| formula | system | method | remark | vertical trap level above E_V of Al0.25Ga0.75N, charge state 0 → -1 [eV] | ionic relaxation energy in charge state -1 after a vertical transition from charge state 0 [eV] | vertical trap level above E_V of Al0.25Ga0.75N, charge state -1 → 0 [eV] | ionic relaxation energy in charge state 0 after a vertical transition from charge state -1 [eV] | total mass-weighted displacement, 0/-1 [amu^½ Å] |
|---|---|---|---|---|---|---|---|---|
| near-interface H_i at the Al0.25Ga0.75N(0001)/Al2O3 interface | 5.0 Å into the Al0.25Ga0.75N from interface 2, the N face, (000-1), of Al0.25Ga0.75N against Al2O3, bonded to 1 N at charge +1, bonded to 1 Al + 2 Ga at charge -1 | HSE | one site in one model; a metastable level; this method missed its lab check | 3.28 | 1.21 | 1.07 | 1.00 | 2.0 |